First-principles data

interstitial hydrogen in amorphous indium zinc oxide (In:Zn = 1:2), H attached to both Zn (1.69 Å) and In (2.06 Å), 2.23 Å from the closest O, charge state q = 0 | r²SCAN (remark: a learned potential made the glass) | net atomic charge of H from Bader analysis -0.25 e
polar orthorhombic (Pca21) HfO2 with V on 6.25% of the cation sites and N on 3.12% of the anion sites, stress-free, one quasi-random Hf30V2O62N2 cell, single domain, axis 1 the long one and 3 along the polarization as counted from fluorite | r²SCAN (remark: not checked against measurements) | elastic stiffness C11 302 GPa | elastic stiffness C22 391 GPa | elastic stiffness C33 392 GPa | elastic stiffness C23 125 GPa | elastic stiffness C13 85 GPa | elastic stiffness C12 113 GPa
amorphous HfO2 surface with an OH density of 6.7 nm⁻², reaction [C3H7O]* + HfCp(NMe2)3 → NMe2* + [C3H7O]Hf(C5H5)(NMe2)2 (HfCp(NMe2)3 = (cyclopentadienyl)tris(dimethylamido)hafnium) at a full inhibitor layer of isopropanol (bound by iPrOH + OH* → C3H7O* + H2O; 5.0 per nm²), simulation cell cross-section 1.19 nm² | rev-vdW-DF2//r2SCAN+rVV10 (remark: not checked against measurements; from a constrained structure, not a true saddle; one patch of a glass that a learned potential made) | ΔE_TS (vs. separated reactants) 4.30 eV | energy barrier with respect to the adsorbed state 4.99 eV
OH-terminated amorphous InGaZnO4 (6.9 OH nm⁻²), surface Ga atom (bonded to 5 O; 4.4 Å below the adsorbate-free surface's top heavy atom) beside intact adsorbed AlMe2Cl, areal coverage of 0.86 per square nanometer | HSE06 ΔSCF on r2SCAN+rVV10 geometries (remark: its lab check passed, but had no case like this; one small patch, and a learned potential made the glass; the surface is metastable, as it has a lower form; its calibration, in a metal, may not carry over; a bond of the surface opens) | Ga 2p3/2 core-electron binding energy (CEBE) from the adsorbate-free substrate's vacuum level on a scale anchored to one measured line 1122.18 eV
Bi single atom on pristine 1H-phase WSe2 monolayer, free-standing | HSE06+rVV10 on r2SCAN+rVV10 geometries (remark: the same calculation in r2SCAN+rVV10 missed its lab check) | adsorption energy at the most stable site, relative to the isolated atom (positive = bound) 0.34 eV | E_TS − E_free atom for penetration through the sheet 5.90 eV
amorphous In-Ga-Zn oxide (In:Ga:Zn = 4:1:1), O atom (bonded to 2 In and 1 Ga at 1.90 to 2.07 Å), defect-free, quenched sample 3 | r²SCAN (remark: such values missed their lab check; a learned potential made the glass) | ¹⁷O quadrupole coupling constant (C_Q) 4.90 MHz | quadrupolar asymmetry parameter η_Q 0.47
*PFO → *PF + *O over Ru(0001) | RPBE//rev-vdW-DF2 | forward barrier E_a,fwd, referenced to the adsorbed reactant 1.08 eV
fully strained (unrelaxed in-plane) epitaxial Mo layer on Al(100), 2 ML | r2SCAN+rVV10 | surface work function 4.39 eV | shortest distance between the first layer and substrate Al atoms 2.78 Å | abs(m_s) per atom in the topmost layer, Hirshfeld partitioning 0.00 Bohr magnetons | top-layer d-band center, ε_d − E_F -0.22 eV
RuCp2 adsorbed on W(110), with half a layer of O in threefold hollows (2×1), coverage 0.88 per nm², intact | rev-vdW-DF2 (remark: not checked against measurements) | E_ad (negative values indicate attraction to the surface) -0.60 eV
Al/Ru-terminated RuAl(110) with an adlayer of C atoms, cell cross-section 1.01 nm^2 | rev-vdW-DF2 (remark: not checked against measurements; lies above a mixture of thinner and denser layers in rev-vdW-DF2) | average formation energy per adsorbate at a coverage of 9.9 nm⁻², relative to gas-phase CH4 and H2 2.28 eV
Si-Ge bond breaking by NH3(aq) in SiGe modeled as a SiH2(GeH3)-GeH3 cluster, extra explicit H2O: 3, etchant: 1 mol/L, pathway: direct, no adduct | r2SCAN-D4/SMD//B3LYP-D4 (remark: this method missed its lab check; ωB97M-V's barriers for Ge and SiGe are far above those from measured etch rates) | largest free energy barrier at 25 °C measured from the reactants or any preceding minimum 122.7 kJ mol⁻¹ | log10 of the Eyring rate constant per bond (s⁻¹) at 25 °C and 1 M etchant -8.7
zinc-blende InP (F-43m), interstitial In, charge +2, spin 1/2, about Td symmetry | HSE06 | combined contribution of all indium atoms to the net spin magnetisation 0.57 electrons | combined contribution of all phosphorus atoms to the net spin magnetisation 0.43 electrons
glassy La2Si2O7, reaction La-O + H2O → La-OH + H-O of one molecule with one La-O bond, one site chosen for a low-lying transition state, bond length 2.16 Å, 6 O on the attacked La, 3 La on the leaving O at 127° and 138° to the bond, molecule alongside prior to reaction | r2SCAN+rVV10 (remark: a learned potential made the glass; other bonds change too) | Bader charge on the attacked La atom 2.19 e | partial charge (Bader) on the leaving O -1.30 e | Bader charge of the molecule-derived O -1.35 e | transferred-H Bader charge 0.65 e
crystalline silicon (Fd-3m) with 7.7×10²⁰ cm⁻³ of thallium impurities occupying 1.56% of the lattice sites, regularly spaced neutral dopants, constrained to the pristine r2SCAN cell, no SO coupling | HSE06 on r2SCAN geometries (remark: this method missed its lab check) | calculated ΔE_g (undoped host, same hole density, jellium background) -0.007 eV | hole effective mass from the plasma frequency (undoped host in jellium, same p) 0.367 m₀ | unscreened plasma frequency ħω_p (undoped host, same hole density, compensating jellium) 1.70 eV
B2_ad → 2 B_ad on Rh(111) | r2SCAN+rVV10//rev-vdW-DF2 (remark: not checked against measurements; the slab's lower magnetic state isn't used) | energy of reaction with all species adsorbed separately -0.13 eV
gaseous CoCp(CO), name: carbonyl(cyclopentadienyl)cobalt | B2GP-PLYP-D3(BJ)//ωB97X-D3(BJ) | first vertical ionization energy 7.96 eV
Pd single atom on a free-standing 1H-MoSe2 monolayer with a single O-for-Se substitution in the top Se layer, at its adsorption site for approach from above, sheet supercell of 81 atoms | r2SCAN+rVV10 | E_HOMO vs. vacuum level on the side with the atom -5.29 eV | E_LUMO − E_vac (atom side) -3.96 eV
amorphous SiO2 with 4.1 Si-CH3 per nm², C atom (in a molecule with no bond to the surface; bonded to H and 2 N; C-N 1.32 to 1.36 Å) of intact adsorbed 1,2,4-triazole, coverage 0.69 per nm² | r2SCAN ΔSCF on r2SCAN+rVV10 geometries (remark: its lab check passed, but had no case like this; one small patch, and a learned potential made the glass) | C 1s core-electron binding energy (CEBE) from the adsorbate-free substrate's vacuum level on a scale anchored to one measured line 290.49 eV
pair of neutral As and Os atoms in vacuum, lowest state found, E(AB) − E(A) − E(B) | scalar-relativistic r2SCAN (remark: not checked against measurements) | E_int at R = 0.35 Å 8610.2 eV | E_int at R = 0.4 Å 5875.2 eV | E_int at R = 0.45 Å 4141.4 eV | E_int at R = 0.5 Å 2970.6 eV | E_int at R = 0.6 Å 1551.4 eV | E_int at R = 0.7 Å 858.0 eV
gaseous WClBr⁺, cation of: bromochlorotungsten | ωB97M-V//ωB97X-D3(BJ) | multiplicity of the electronic ground state 4
GaAs (gallium monoarsenide), V_Ga–N_As center, charge -1, spin 1, about Cs symmetry, nucleus: Ga with 4 As at 2.44 to 2.47 Å, 2.44 Å from the atom with the most spin, mean of 2 alike | DD-PBE0 on HSE06 geometries | local spin population from Voronoi analysis 0.014 electrons
the reaction CHNH* → HCN* + H* on Si-terminated C49-TiSi2(021) (axes a < c < b) | r2SCAN+rVV10//rev-vdW-DF2 (remark: not checked against measurements) | energy of reaction with all species adsorbed separately -0.15 eV
(7 7 -11)/(-5 -5 13) asymmetric tilt interface between two fcc Cu grains in the Σ3 misorientation about [1-10] | r²SCAN (remark: this method missed its lab check; a lower structure may exist) | grain boundary formation energy 0.653 J/m2 | ΔV/A 0.13 Å
Si(111) capped by a monolayer of Cl, one on each topmost Si, etch step (*Si)3SiCl + HCl(g) → (*Si)2SiCl2 + *SiH (HCl breaking the Si-Si back bond), 1.15 nm^2 surface supercell | rev-vdW-DF2//r2SCAN+rVV10 (remark: not checked against measurements) | adsorption energy E_ads prior to reaction, with negative values for exothermic adsorption -0.14 eV
*SiHF2 → *SiF2 + *H over Ir(111) | RPBE//rev-vdW-DF2 (remark: the saddle is mainly another motion than the bond's breaking) | forward barrier E_a,fwd, referenced to the adsorbed reactant 0.06 eV
bare β-Si3N4 (0001) surface, surface N atom (bonded to 2 Si, and to Al of the adsorbate; 0.4 Å below the adsorbate-free surface's top heavy atom; one of 3 alike) beside reacted AlCl3 (split into Al (on N) and 3 × Cl (on Si)), areal coverage of 0.67 per square nanometer | r2SCAN ΔSCF on r2SCAN+rVV10 geometries (remark: its lab check passed, but had no case like this; the surface is metastable, as it has a lower form; other products may be lower) | N 1s core-electron binding energy (CEBE) from the adsorbate-free substrate's vacuum level on a scale anchored to one measured line 402.49 eV | N 1s chemical shift referenced to the substrate's own N 1s line -0.15 eV | N 1s XPS shift due to initial-state effects, measured from the substrate's own peak -0.15 eV | relaxation contribution to the N 1s chemical shift with respect to the substrate peak 0.00 eV
gaseous CoS, name: cobalt monosulfide | ωB97M-V//ωB97X-D3(BJ) | multiplicity of the electronic ground state 4
an isolated pair of neutral Al and Pt atoms, lowest electronic state found, head-on collision, by centre-of-mass energy | scalar-relativistic PBE0 (remark: not checked against measurements) | distance of closest approach at 300 eV 0.796 Å | distance of closest approach at 1000 eV 0.564 Å | distance of closest approach at 3000 eV 0.3927 Å
SiH3Cl(a) → SiH2Cl(a) + H(a) on the Si-terminated (111) face of NiSi2 | rev-vdW-DF2 | Si-H separation at the saddle point for the dissociating bond 1.66 Å | abs(ν_imag) at the TS, rigid slab 236 1/cm | net Bader charge of the adsorbate at the transition state -0.24 e | ZPVE correction to the forward barrier height -0.09 eV
single Cu adatom on the Co(0001) surface whose outermost layer is one-quarter Mg | RPBE (remark: the added element's arrangement is assumed) | d(ad–Co), shortest, most stable site 2.45 Å | height above the topmost atom of the clean surface at the most stable adsorption site 1.05 Å | q_Bader at the most stable adsorption site -0.40 e | adatom spin moment magnitude (Hirshfeld) at the preferred adsorption site 0.04 Bohr magnetons
Zn substituting for one Si atom 4.2 Å beneath the Ru/Si-terminated (110) surface of CsCl-type RuSi | RPBE on rescaled rev-vdW-DF2 geometries (remark: the same calculation in rev-vdW-DF2 missed its lab check on pure metals) | energy to replace one silicon atom with zinc using the elemental solids as reservoirs 0.80 eV
gas-phase ligand exchange IrCp(CO)2 + AlCl3 → IrCl(CO)2 + AlCpCl2 | ωB97M-V//ωB97X-D3(BJ) (remark: not checked against measurements) | enthalpy of reaction at 298 K 155.7 kJ mol⁻¹ | Gibbs free energy of the products relative to the reactants at 100 °C and 1 bar 142.6 kJ mol⁻¹ | Gibbs free energy of the products relative to the reactants at 200 °C and 1 bar 139.3 kJ mol⁻¹ | Gibbs free energy of the products relative to the reactants at 300 °C and 1 bar 136.0 kJ mol⁻¹ | Gibbs free energy of the products relative to the reactants at 400 °C and 1 bar 132.8 kJ mol⁻¹